DFT results

We ran r²SCAN+rVV10 on the reaction N-H* + MoOF4 → N-MoOF3* + HF on β-Si<sub>3</sub>N<sub>4</sub>(0001) slab carrying 6.0 OH and 6.0 NH surface groups per nm² (1.50 nm² cell) (remark: not checked against measurements; the gaseous product is hardly bound there; the slab has a lower form) and found that its reaction energy from the separated reactants to the adsorbed products is 0.76 eV.